Calculated properties

## gaseous BH(OiPr), name: hydrido(isopropoxo)boron
ωB97M-V without VV10//ωB97X-D3(BJ) results
remark: not checked against measurements
α_iso (static, electronic): 9.35 Å³

## Y_Hf + V_O complex at the (100)-plane 180° domain wall in Pca2₁ orthorhombic HfO2, with the tetragonal pattern reversed and the polar layers in register, charge +1, defect at (0, 0, 0) and (-0.25, -0.25, 0.25) of the non-polar parent's cell, 3-fold O site, one defect per 51 Å² of wall, wall moving with oxygen crossing the cation plane
PBEsol on r2SCAN+rVV10 geometries results
remark: not checked against measurements; the wall slides freely from some places; uncorrected for its images' field, which can attract the wall
maximum cumulative energy rise as the domain wall passes the defect, easier direction: 1.210 eV
overall activation energy for the domain wall to cross the defect, harder direction: 1.255 eV

## non-crystalline InGaZnO4, O atom (neighbours Ga at 1.83 Å (which has 4 O), Zn at 1.97 Å (5 O), Ga at 2.00 Å (4 O); 2.43 Å from the defect) at interstitial H (charge -1; as H on metal; nearest metals Ga at 1.6 Å, Ga at 2.6 Å, In at 2.7 Å, Zn at 2.9 Å and Ga at 3.0 Å)
HSE06 ΔSCF on r2SCAN geometries results
remark: not checked against measurements; a learned potential made the glass; usually not the lowest form at this charge; without the cell's charged background, about 0.2 eV higher per unit of positive charge
O 1s XPS binding energy shift vs. the mean over O atoms in the defect-free film: -0.65 eV

## product complex of the gas-phase reaction CH3C(O)OH + Si(OH)3(Si(OH)3) → SiH(OH)3 + Si(OH)3(OC(O)(CH3)), singlet; second reactant: a molecular model of an oxygen vacancy, which is an Si-Si bond; surface modeled: silica
ωB97X-D3(BJ) results
separation of the silicon and oxygen atoms between which the reaction forms a bond: 1.68 Å
Mayer bond order of the Si–O bond formed in the reaction: 1.05

## silanol-terminated SiO2 (α-cristobalite, (101) face) with 4.9 single ≡Si–OH sites per nm², Hf atom (in C3H11HfO3Si; bonded to 3 O, and to 2 O of the surface) of the adsorbed product of the step Hf-O-H* + SiMe3(NMe2) → Hf-O-SiMe3* + HNMe2 (earlier: HfCl4 binds at O-H and loses Cl as HCl, then H2O replaces the grafted group's Cl with OH, releasing HCl (three times)), coverage 0.61 per nm²
PBEsol ΔSCF on r2SCAN+rVV10 geometries results
remark: not checked against measurements; the product may have lower forms; less sure for a transition metal in a compound
Hf 4f7/2 core-level shift with respect to Hf bound to 4 Cl atoms in gaseous HfCl4: -1.65 eV

## the asymmetric 52.2° grain boundary (5 -11 3)/(-5 -9 7) (Σ31) in CsCl-type IrAl
r2SCAN results
remark: may depend on the cell's size
excess volume per unit interface area: 0.47 Å
minimum Al-Al internuclear distance: 2.60 Å
closest Al-Ir approach: 2.38 Å
minimum Ir-Ir internuclear distance: 2.65 Å

## bare Ru(0001), C atom (in C5H5Ru; bonded to H, 2 C and Ru; one of 5 alike) of the adsorbed product of the step RuCp2 → Ru(C5H5)* + C5H5*, coverage 0.99 per nm²
RPBE ΔSCF on r2SCAN+rVV10 geometries results
remark: its lab check passed, but had no case like this; the product may have lower forms
C 1s core-level binding energy (CLBE, Fermi-level reference, aligned to one measured peak): 284.51 eV

## HfO2 in P21/c, baddeleyite structure, axes a < b < c, β = 100°, in tension along [101], other stresses relaxed
r2SCAN results
initial modulus of elasticity: 270 GPa

## Ni2Si in No. 62, Ge incorporated on the Ni sublattice (GeNi), the 4c Ni site whose nearest neighbor is Si at 2.29 Å
PBEsol + defect scattering theory results
remark: not checked against measurements
direction-averaged residual resistivity per atomic percent in the dilute limit: 19.5 μΩ cm per at.%

## second transition state in the aqueous cleavage of the Ge-Ge bond of Ge(GeH3)F2-GeH3 (a cluster model of germanium) by HF, 3 further explicit waters, etchant at 1 mol/L, direct path with no adduct; at this point: 2 H transfers
ωB97M-V/SMD//B3LYP-D4 results
charge of the central Ge in Knizia's intrinsic atomic orbital scheme: 1.48 e
partial charge on the leaving germanium from intrinsic atomic orbital analysis: -0.35 e

## acid dissociation [Cu(C3H4N2)(H2O)2]⁺(aq) ⇌ [Cu(C3H4N2)(OH)](aq) + H2O + H⁺(aq), ligand, in any protonation state: imidazole
PBE0-D3(BJ)/SMD//B3LYP-D4 with no outer waters and a literature proton hydration energy results
remark: the same calculation in ωB97M-V/SMD missed its lab check; the method's mean absolute error on like measurements is 4.1 log units
acid dissociation constant (pKa) at 25 °C: 7.7

## third intermediate in the aqueous cleavage of the Sn-O bond of Sn(CH3)(OH)2-OSn(OH)2CH3 (a cluster model of a tin-oxo resist) by HF, 3 further explicit waters, etchant at 1 mol/L, a path on which the metal first binds the new group; at this point: with the bond whole and a new group other than water on the metal
ωB97M-V/SMD//B3LYP-D4 results
Wiberg bond order (WBO) of the tin–oxygen bond to the leaving group: 0.22
charge of the central Sn in Knizia's intrinsic atomic orbital scheme: 1.90 e
partial charge on the leaving oxygen from intrinsic atomic orbital analysis: -0.71 e
Sn-F Wiberg bond order (new bond): 0.45